## tetragonal Tl4OF2 in #121
vdW-DF-cx results
net magnetic moment μ: 0.00 Bohr magnetons per atom

## tetragonal Co2LaGe2 in #139
DFT (PBE) results
net magnetic moment μ: 0.00 Bohr magnetons per atom